DFT results

| Crystal | Space group | System | Theory | Remark | Result |
|---|---|---|---|---|---|
| orthorhombic Mn6Mo2W | Fmmm, No. 69 | - | GAM | doubtful | D(E) averaged from about 0.4 eV below to about 0.4 eV above E_F 1.091 states/eV per atom; spin polarisation near the Fermi level -30.00 %; highest spin moment of any atom 3.168 μ_B |
| ilmenite sodium metaniobate | - | - | PBEsol+DMFT | - | maximum long-time d-shell magnetic moment in the paramagnetic phase 0.000 μ_B; max. instantaneous d moment 1.363 μ_B |
| orthorhombic MgHgTe2 | Pmn21, No. 31 | in the MgCdTe2 lattice | HISS | - | theoretical band-gap energy 1.59 eV |
| rhombohedral ZrS2 (zirconium disulphide) | R-3m, No. 166 | - | r2SCAN0 | - | theoretical min. direct gap 3.397 eV |
| hexagonal Ta3IrGa5 | P-62m, No. 189 | - | PET-OMat-S (machine-learned potential) | without LO-TO splitting | maximum zone-center phonon frequency (no LO-TO splitting) 250 cm^-1 |
| tetragonal MgVGe | P4/nmm, No. 129 | - | PBEsol+DMFT | - | theoretical band-gap energy 0.00 eV |
| trigonal BaPb2N2 | P-3m1, No. 164 | in the BaCd2N2 lattice | HSE06 hybrid DFT | without LO-TO splitting | maximum zone-center phonon frequency (no LO-TO splitting) 465 cm^-1 |
| monoclinic AgAu2TeSe3I | Cm, No. 8 | - | HSE06 hybrid DFT | - | theoretical min. direct gap 1.490 eV |